r2SCAN+rVV10 run on cubic Sr₂YSbO₆ (space group Fm-3m) (remark: without LO-TO splitting) finished: highest optical phonon frequency at Γ = 829 cm-1
r2SCAN+rVV10 run on rhombohedral AgAu₃Se₂ (space group R-3m) finished: magnetic moment per atom = 0.00 μ_B/atom
r2SCAN, from the Fermi surface run on BaTiSe3 (space group P63/mmc) finished: mean plasma energy ħω_p = 1.18 eV
r2SCAN+rVV10 run on Tl2TiO3 (space group P21/m) finished: atomic volume = 17.9 Å^3/atom
HSE06 run on orthorhombic Bi₂MoO₆ (space group Fmm2) finished: theoretical minimum vertical gap between the valence and conduction bands = 3.87 eV, density ρ = 7.81 g/cc, energy above the convex hull of competing phases = 13 meV atom⁻¹; vs measured: Bi2MoO6 (γ, Pca21): density = 8.26 g/cm³ (observed density)
r2SCAN run on H3AsO3 (space group R-3) finished: magnetic moment per atom = 0.00 μ_B/atom
r2SCAN+rVV10 run on K2AgNbS4 (space group Fddd) finished: magnetic moment per atom = 0.00 μ_B/atom
r2SCAN run on orthorhombic Hf₃HgB₄ (space group Pmmm) finished: r2SCAN resistivity of a square wire of width 8 nm at 300 K = 47.9 μΩ cm
r2SCAN+rVV10 run on orthorhombic KZnInCl₄ (space group Pnma) finished: density ρ = 3.06 g/cc, energy above the convex hull of competing phases = 1 meV atom⁻¹, energy of cohesion = 3.08 eV atom⁻¹
r2SCAN run on cubic Mo₅Re₃ (space group Im-3m) finished: enthalpy of formation = 0.04 eV atom⁻¹
r2SCAN run on cubic MgPd₂Ga (space group Fm-3m) finished: theoretical band gap = 0.00 eV
r2SCAN+rVV10 run on Zr₂AlC MAX phase finished: width of the photon-energy interval showing hyperbolic behaviour = 0.00 eV, chroma C* = 8, lightness index L* = 70, a* (redness/greenness) = 6, b* (yellowness/blueness) = -5, minimum plasma energy over polarizations = 2.03 eV
r2SCAN run on KLi2In3As4 (space group I-4m2) finished: density ρ = 4.54 g/cc, energy of cohesion = 2.83 eV atom⁻¹
r2SCAN+rVV10 with independent particles and HSE06's gap run on monoclinic Be(BF₄)F (space group Cc), gap: HSE06, wavelength: 150, thickness: 500 finished: variation of the optical absorption onset with polarisation = 0.12 eV, absorption coefficient at 150 nm = 0.00 per μm, ε_∞ (IPA) = 1.76, reciprocal dispersive power = 162.1
HSE06 run on orthorhombic lead iodide (space group Pmmn) finished: theoretical band gap = 2.59 eV; vs measured: PbI2 (hexagonal, P-3m1): band gap = 2.32 eV (298 K)
r2SCAN+rVV10, from the Fermi surface run on rhombohedral Zr₄P₃Te₂ (space group R3m) finished: mean plasma energy ħω_p = 2.87 eV
r2SCAN run on hexagonal Th₇Ru₃ (space group P6₃mc) finished: avg. imaginary dielectric constant from band-to-band transitions (800–2500 nm) = 77.1, volume-normalized absorption cross-section of a small spherical particle in water, averaged over λ = 700–1350 nm = 2.9 μm² per μm³, volume-normalized absorption cross-section of a small spherical particle in water, averaged over λ = 400–700 nm = 12.7 μm² per μm³
HSE06+D3 run on orthorhombic LuTeCl (space group Pmmn) finished: atomic volume = 30.1 Å^3/atom
r2SCAN+rVV10 run on monoclinic NiAsP₇ (space group C2/m) finished: magnetic moment per atom = 0.00 μ_B/atom
HSE06 run on tetragonal tantalum borate (space group I4₁/amd) finished: ε(0) = 13.5
r2SCAN+rVV10 run on orthorhombic CsBi₂CuS₄ (space group Cmc2₁) finished: largest principal effective mass of holes = 7.50 mₑ, energy separation between the highest and second-highest valence bands at the VBM k-point = 0.00 eV, smallest vertical gap to the next band up among states near the conduction band edge = 0.00 eV, smallest energy separation to the next band among states near the valence band maximum = 0.00 eV, larger of the average electron and hole effective masses = 1.67 mₑ
r2SCAN+rVV10 run on tetragonal Zr₂OsPtSb₂ (space group P-4m2) finished: electron effective mass m* = 1.08 mₑ
r2SCAN+rVV10 run on tetragonal CaRuSi (space group P4/nmm), element: Ca finished: electric field gradient V_zz at the Ca site = -1.51 10²¹ V/m², η_Q(Ca) = 0.00, C_Q(⁴³Ca) = 1.49 MHz, ν_NQR of the highest-frequency ⁴³Ca line = 0.32 MHz
r2SCAN run on rhombohedral Li₃B₂ (space group R-3m) finished: Allen-Dynes logarithmic average frequency ω_ln calculated with the r2SCAN functional = 41.5 meV, clean-limit London penetration depth (r2SCAN) = 48 nm, r2SCAN superconducting coherence length in the clean limit = 563 nm, superconducting gap variation over the Fermi surface (r2SCAN) = 296 %, electron–phonon coupling constant times mean square phonon energy in r2SCAN = 1504 meV²
DD-RSH-CAM with spin-orbit coupling run on cubic strontium hydride (space group Fm-3m) finished: theoretical DD-RSH-CAM minimum direct gap minus fundamental gap = 2.40 eV
HSE06 run on Ba2TeO5 (space group C2/c) finished: theoretical band gap = 4.34 eV
r2SCAN+rVV10 run on hexagonal Ba₄OBr₃Cl₃ (space group P6₃mc) finished: lowest zone-center optical phonon frequency = 41 cm-1, maximum zone-center phonon frequency with LO-TO splitting = 363 cm-1, average frequency of the IR-active modes = 115 cm-1
r2SCAN run on monoclinic rhenium dioxide (space group C2/c) finished: density ρ = 11.00 g/cc, energy above the convex hull of competing phases = 200 meV atom⁻¹, energy of cohesion = 5.85 eV atom⁻¹; vs measured: ReO2 (phase not stated): density = 11.4 g/cm³ (orthorhombic)
rev-vdW-DF2 run on BiIrTe (space group P213) finished: theoretical minimum vertical gap between the valence and conduction bands = 0.78 eV
r2SCAN run on orthorhombic AgHg₂AsBr₂ (space group Pna2₁) finished: enthalpy of formation = -0.35 eV atom⁻¹
an optimally tuned hybrid (PBE-based) run on Cs4SnSiP4 (space group C2) finished: tuned short-range exact-exchange mixing parameter = 22.1 %, ⟨r²⟩ − ⟨r⟩² of the Wannier function used for tuning = 3.51 Å²
r2SCAN+rVV10 run on monoclinic TlPbTe₂Cl₂ (space group P2₁/m) finished: magnetic moment per atom = 0.00 μ_B/atom